{"formula": "β-Ga2O3", "sg": "C2/m", "case": "Be on Ga's site next to interstitial H, charge 0, at a 4-fold site of Ga, Cs symmetry, local vibrational mode: the 2nd highest of 3, a bend or wag of H across its bond to O", "xc": "r2SCAN", "isotope shift of the harmonic wavenumber (¹⁸O in place of ¹⁶O at an O 0.97 Å from the defect's H) [cm-1]": -1.5}
{"formula": "wurtzite AlN", "case": "complex of a carbon substitutional on nitrogen and a vacant aluminum site, -1 charge state, S = 1/2, symmetry close to Cs", "xc": "PBEsol on HSE06 geometries", "remark": "this charge is never the stable one", "net spin on all the Al atoms [electrons]": 0.02, "net spin on all the C atoms [electrons]": 0.01, "net spin on all the N atoms [electrons]": 0.96}
{"formula": "gaseous InMeBr", "case": "name: bromo(methyl)indium", "xc": "ωB97M-V//ωB97X-D3(BJ)", "change in the cation's energy on relaxing from the neutral's geometry [eV]": -1.07, "change in the anion's energy on relaxing from the neutral's geometry [eV]": -0.44}
{"formula": "A-type La2O3", "case": "yttrium substitutional on lanthanum, under the most favourable growth conditions for the dopant, Δμ_Y = -0.51 eV and Δμ_La = 0 eV relative to the elemental phases", "xc": "r²SCAN with HSE06 band edges", "remark": "the defect may not keep this charge in a larger cell; not checked against measurements", "formation energy with Fermi level at valence band top (charge -2) [eV]": 10.95}
{"formula": "transition state 1 of the Hf(OH)3-OHf(OH)3 + HF2⁻ reaction in water (Hf–O scission, cluster model of HfO2)", "case": "3 further explicit waters, etchant at 1 mol/L, a path on which the metal first binds the new group; at this point: Hf-F forms", "xc": "B3LYP-D4/C-PCM", "Hf-O distance (bond to the leaving group) [Å]": 1.956, "magnitude of the imaginary frequency [cm-1]": 109, "Hf-F distance (forming bond) [Å]": 3.065, "angle between the forming bond and the bond to the leaving group [degrees]": 82}
{"formula": "BH3 adsorbed on single-layer MoS2 without a substrate", "case": "undissociated, 0.72 molecules/nm²", "xc": "ωB97M-V//r²SCAN+rVV10", "remark": "not checked against measurements", "adsorption energy (against half a free B2H6 molecule) [eV]": 0.31}
{"formula": "non-crystalline In–Ga–Zn oxide with [In]:[Ga]:[Zn] = 1:2:1", "case": "Ga atom (bonded to 4 O; 3.52 Å from the defect) at an O vacancy (charge +2; the missing O was bonded to 2 In and 1 Ga; nearest metals Ga at 2.0 Å, In at 2.0 Å, In at 2.9 Å, In at 3.4 Å and Ga at 3.5 Å)", "xc": "r2SCAN", "remark": "such values missed their lab check; a learned potential made the glass; includes a lasting rearrangement of the glass", "quadrupole coupling C_Q of ⁷¹Ga [MHz]": 15.7, "field-gradient asymmetry η": 0.33}
{"formula": "cyclo[CCHCHCHCH] adsorbed on Si-terminated Mo5Si3(110)", "xc": "rev-vdW-DF2", "remark": "this method missed its lab check", "formation energy (against CH4(g) and H2(g)) [eV]": 5.41}
{"formula": "zinc-blende AlAs", "sg": "F-43m", "case": "phosphorus substitutional on aluminum", "xc": "r²SCAN with HSE06 band edges", "highest stable charge [e]": 2, "lowest stable charge [e]": -1}
{"formula": "gaseous TaCl2Br2", "case": "name: dibromodichlorotantalum", "xc": "binary-encounter-Bethe (BEB) theory on Hartree-Fock orbitals with an ωB97M-V threshold", "remark": "not checked against measurements; Hartree-Fock's electronic state may differ from DFT's", "total electron-impact ionization cross section at 50 eV [Å²]": 16.7, "total electron-impact ionization cross section at 70 eV [Å²]": 17.3, "total electron-impact ionization cross section at 100 eV [Å²]": 16.5, "total electron-impact ionization cross section at 200 eV [Å²]": 12.7, "total electron-impact ionization cross section at 500 eV [Å²]": 7.28, "total electron-impact ionization cross section at 1000 eV [Å²]": 4.37}
{"formula": "an isolated pair of neutral Ar and Au atoms", "case": "lowest electronic state found, classical scattering by the repulsive part of the potential, by centre-of-mass energy", "xc": "scalar-relativistic ωB97M-V", "remark": "not checked against measurements", "momentum-transfer cross section (at 100 eV) [Å²]": 4.37, "momentum-transfer cross section (at 300 eV) [Å²]": 2.72, "momentum-transfer cross section (at 1000 eV) [Å²]": 1.50, "momentum-transfer cross section (at 3000 eV) [Å²]": 0.772}
{"formula": "alpha-cristobalite SiO2 (101) surface carrying 4.9 × 10¹⁴ single silanols/cm²", "case": "band of the torsion of OH bonded to Si (2 modes per cell) at the reacting site before the step Hf-O-H* + ZrCl4 → Hf-O-ZrCl3* + HCl (earlier: HfCl4 binds at O-H and loses Cl as HCl, then H2O replaces the grafted group's Cl with OH, releasing HCl (three times)), A_cell = 1.6 nm²", "xc": "PBEsol", "remark": "not checked against measurements; rough, from few k-points", "infrared intensity (per cell, summed over both in-plane directions) [km/mol]": 280}
{"formula": "a 4-layer stack of H-MoTe2 in AbA BcB AbA BaB stacking", "case": "sites lettered from the bottom, anions in capitals", "xc": "LDA", "remark": "not checked against measurements", "mean electrostatic potential at layer 2's atoms minus layer 1's (from the bottom) [mV]": -48.8, "mean electrostatic potential at layer 3's atoms minus layer 2's (from the bottom) [mV]": 60.9, "mean electrostatic potential at layer 4's atoms minus layer 3's (from the bottom) [mV]": -10.5}
{"formula": "amorphous InGaZnO4 of low density (4.75 g/cm³)", "case": "O atom (neighbours Ga at 1.96 Å (which has 4 O), Ga at 1.97 Å (4 O), Zn at 2.07 Å (3 O), Zn at 2.07 Å (4 O); 1.94 Å from the defect) at an O vacancy holding one H (charge +1; as H on metal; the missing O was bonded to 1 In, 1 Ga and 1 Zn; nearest metals Zn at 1.8 Å, Ga at 2.2 Å, In at 2.2 Å, Ga at 3.2 Å and Zn at 3.7 Å)", "xc": "r2SCAN", "remark": "such values missed their lab check; a learned potential made the glass", "quadrupole coupling C_Q of ¹⁷O [MHz]": -1.93, "field-gradient asymmetry η": 0.54}
{"formula": "HfO2(-111) (monoclinic, clean surface)", "case": "ordered monolayer of the carboxylic acid C11H5F17O2 (R-COOH → RCOO* + H*, R = 1H,1H,2H,2H-perfluorodecyl, H* on a surface anion)", "xc": "optB88-vdW on rev-vdW-DF2 geometries", "remark": "this kind of calculation missed its lab check", "packing density with the lowest energy per molecule (out of 2.29 and 3.44) [molecules/nm²]": 2.29}
{"formula": "otherwise H-covered 4H-SiC(0001)", "case": "reaction CH3* + H* → CH2* + H2(g) (elimination from an adsorbed fragment; the group's H leaves with the other site's H, and its C atom bonds to that site) at two neighbouring top atoms (Si-CH3 and Si-H), 0.98 nm² cell", "xc": "HSE06-D3(BJ)//r²SCAN+rVV10", "remark": "its k-points omit Γ, so the gap may be too wide", "lowest unoccupied level of the slab (after the step, with any gaseous product gone, relative to vacuum) [eV]": -2.65}